Calculated properties

Within r2SCAN ΔSCF on r2SCAN+rVV10 geometries, a surface Co atom (bonded to 9 Co, and to O of the adsorbate; level with the adsorbate-free surface's top heavy atom; one of 3 alike) beside reacted SOCl2 (split into S (on Co), O (on Co) and 2 × Cl (on Co)) on clean (0001) surface of cobalt (at a coverage of 1.19/nm²) (remark: its calibration, in a metal, may not carry over; other products may be lower; about the mean of a spin-split line) is found to have an EB(Co 2p3/2) (EF = 0, calibrated to one experimental line) of 778.50 eV.